| Crystal | Symmetry | Theory | Surface energy [J/m²] |
|---|---|---|---|
| Be2SnSiAs4(100) surface | No. 82 | DFT-r2SCAN | 0.9 |
| LiYPdGe2(112) surface | No. 119 | DFT-r2SCAN | 1.1 |